{"formula": "spinel Sn3N4", "sg": "Fd-3m", "xc": "DFT (PBE)", "E_f [eV/atom]": 0.23}
{"formula": "RhCo2", "sg": "P-3m1", "xc": "r2SCAN meta-GGA", "remark": "doubtful: it includes the strain energy of another functional's geometry", "E_f [eV/atom]": 0.04}
{"formula": "ReRu", "sg": "R-3m", "xc": "LAK", "remark": "doubtful: it includes the strain energy of another functional's geometry", "E_f [eV/atom]": 0.06}
{"formula": "VSnTe4", "sg": "P2/m", "xc": "DFT-LDA", "remark": "doubtful: it includes the strain energy of another functional's geometry", "E_f [eV/atom]": -0.18}